Calculated properties

rev-vdW-DF2//r²SCAN+rVV10 predicts that the reaction Si3H8(g) → SiH(SiH3)2* + H* (dissociative adsorption) at the two atoms of one dimer (bare Si and bare Si) on otherwise H-passivated Si(001)-2×1 surface (periodic surface cell, 2.36 nm²) (remark: not checked against measurements) has an adsorption energy before reaction (negative if bound) of -0.58 eV and a reaction energy (from the separated reactants to the product) of -2.49 eV. HSE06-D3(BJ)//r²SCAN+rVV10 predicts that the etch step (*O)Si(OH)3 + HCOOH(g) → *OH + Si(OCHO)(OH)3(g) (HCOOH breaking the last Si-O back bond; once the site has reacted with 2 H2O) on a-SiO2 with 4.1 surface OH sites per nm² (reacting Si initially has O nearest neighbors at 1.61, 1.61, 1.63 and 1.65 Å and loses its bond to the one at 1.63 Å, 1.45 nm² cell) (remark: not checked against measurements; one patch of a glass that a learned potential made; one site of one small amorphous model; the surface is metastable, as it has a lower form) has an adsorption energy before reaction (negative if bound) of -0.94 eV, a reaction energy (from the separated reactants to the separated products) of 0.84 eV, a reaction energy (from the separated reactants to the adsorbed products, before desorption) of -0.42 eV and a desorption energy of the gaseous product of 1.26 eV.